{"formula": "rhombohedral ordered Cd0.5Hg0.5Te (11-20) surface", "sg": "R3m", "case": "d_slab = 4.7 Å", "xc": "PBE", "surface energy per unit area [J/m^2]": 0.12}
{"formula": "orthorhombic ordered Zr0.5Ti0.5Si (010) surface", "sg": "Pmn2_1", "case": "d_slab = 20.3 Å", "xc": "PW91", "remark": "doubtful: it includes the strain energy of another functional's geometry", "surface energy per unit area [J/m^2]": 2.39}
{"formula": "cubic mercury telluride (110) surface", "sg": "F-43m", "case": "d_slab = 11.8 Å", "xc": "PBEsol", "E_vac − E_CBM [eV]": 4.64, "expt.": "HgTe (F-43m): electron affinity = 5.5 eV"}
{"formula": "ZrTa4C5", "sg": "Immm", "case": "(010) surface, 4.5 Å film", "xc": "MACE-MPA-0 (machine-learned potential)", "surface energy per unit area [J/m^2]": 1.99}
{"formula": "altaite (lead telluride)", "xc": "PBEsol", "lattice constant a [Å]": 6.445, "expt.": "a = 6.452 Å (300 K)"}
{"formula": "monoclinic Al6 As3 P2 Sb1", "sg": "Cm", "xc": "r²SCAN", "E_form [eV/atom]": -0.58}
{"formula": "monoclinic ordered Sn0.25Ge0.25Si0.5O2", "sg": "C2", "xc": "PBE+D3(BJ)", "harmonic mean of the directional hole effective masses [m_0]": 2.734, "mixing enthalpy with respect to C2221 SnSiO4 and C2221 GeSiO4 [meV/atom]": 1.250}
{"formula": "β-PbO", "sg": "Pbcm", "case": "sheet, 2 layers", "xc": "r2SCAN+D3(BJ)", "⟨dNN⟩ [Å]": 2.228, "distance between the outermost atomic planes [Å]": 8.724, "mean spacing of neighbouring layers [Å]": 5.997}
{"formula": "thenardite-type silver sulfate (001) surface", "case": "d_slab = 12.3 Å", "xc": "PBE", "surface energy per unit area [J/m^2]": 0.30}
{"formula": "HfSn3O8", "sg": "Pmmm", "case": "Pd substituting for Sn (site 2 of 3), 1 in 6", "xc": "r²SCAN", "lattice constant a [Å]": 3.198, "lattice parameter b [Å]": 6.704, "c-axis length [Å]": 6.738, "⟨d⟩ from the doped site to its 6 NNs [Å]": 2.021, "change in cell volume per atom [%]": -1.520}
{"formula": "tetragonal ordered Mg0.5Zn0.5O", "sg": "P-4m2", "xc": "r²SCAN", "GH [GPa]": 45.87, "Young's modulus (Voigt–Reuss–Hill average) [GPa]": 123.8, "mixing enthalpy with respect to F-43m ZnO and F-43m MgO [meV/atom]": -10.95}
{"formula": "orthorhombic Co1 Ge1 Mg1 O4", "sg": "Imma", "case": "substitutional Al on the Ge site, sublattice concentration 1/4", "xc": "PBEsol", "lattice constant a [Å]": 5.842, "lattice parameter b [Å]": 5.855, "c-axis length [Å]": 8.294, "⟨d⟩ from the doped site to its 6 NNs [Å]": 1.937, "change in cell volume per atom [%]": -1.396}
{"formula": "MgNiTe4", "sg": "P21/c", "case": "(001) surface, 10.0 Å film", "xc": "PBEsol", "surface energy per unit area [J/m^2]": 0.30}
{"formula": "orthorhombic Al3 As1 N1 P1", "sg": "Imm2", "case": "substitutional Sn on the Al site (site 1 of 3), sublattice concentration 1/15", "xc": "LDA", "computed widest DOS gap near the Fermi level EF [eV]": 0.238, "computed E_LUMO − E_HOMO [eV]": 0.000}
{"formula": "orthorhombic Nb1 Si2 Ti1 (010) surface", "sg": "Cmmm", "case": "d_slab = 9.0 Å", "xc": "PBEsol", "⟨dNN⟩ [Å]": 2.573, "film thickness t from the outermost nuclear positions [Å]": 6.800, "shortest nearest-neighbor distance [Å]": 2.556}
{"formula": "MgCdSnGeO6", "sg": "R3", "xc": "PBE", "remark": "doubtful: it includes the strain energy of another functional's geometry", "E_form [eV/atom]": -1.67}
{"formula": "monoclinic As1 Nb6 P5", "sg": "C2", "xc": "PBE", "lattice constant a [Å]": 4.764, "lattice parameter b [Å]": 11.48, "c-axis length [Å]": 7.519, "conventional unit-cell parameter β [deg]": 108.2}
{"formula": "orthorhombic B1 Co1 Mn1", "sg": "Fmmm", "xc": "PBEsol", "lattice constant a [Å]": 4.123, "lattice parameter b [Å]": 6.956, "c-axis length [Å]": 7.144, "ρ [g/cm3]": 8.085, "⟨dNN⟩ [Å]": 2.108, "Mn–neighbour distance averaged over the 15 closest atoms [Å]": 2.448}
{"formula": "InGaS3", "sg": "R32", "case": "neutral Li interstitial, 30-atom cell", "xc": "PBE", "largest displacement of a host atom [Å]": 0.346}
{"formula": "monoclinic Hf2 I3 P3", "sg": "Pm", "case": "substitutional Se on the I site (next to 4 Hf), with 16.7% selenium", "xc": "PBE+D3(BJ)", "remark": "doubtful", "c-axis length [Å]": 9.221}
{"formula": "wurtzite Si0.5Ge0.5", "xc": "r²SCAN", "GH [GPa]": 63.77, "Young's modulus (Voigt–Reuss–Hill average) [GPa]": 152.8, "second-order elastic constant C11 [GPa]": 179.8, "second-order elastic constant C12 [GPa]": 44.39, "second-order elastic constant C13 [GPa]": 26.43, "second-order elastic constant C33 [GPa]": 205.4}
{"formula": "Ti2CSn MAX phase (11-20) surface", "case": "d_slab = 7.9 Å", "xc": "CHGNet 0.3.0 (machine-learned potential)", "surface energy per unit area [J/m^2]": 1.41}
{"formula": "alpha-strontium disilicide", "case": "substitutional Bi on the Si site, sublattice concentration 1/16", "xc": "PBEsol", "computed E_LUMO − E_HOMO [eV]": 0.000}
{"formula": "cristobalite-type boron phosphate", "sg": "I-4", "case": "substitutional vanadium on the P site, sublattice concentration 1/5", "xc": "HSE06", "computed widest DOS gap near the Fermi level EF [eV]": 5.078, "computed E_LUMO − E_HOMO [eV]": 5.078}